Simulation summary

- triclinic Pt₅Ge in P1̄: HSE cell volume per atom 15.2 Å3/atom
- rhombohedral ZrTi₂Se₆ in R3̄: rVV10 (remark: without LO-TO splitting) highest optical phonon frequency at Γ 262 cm-1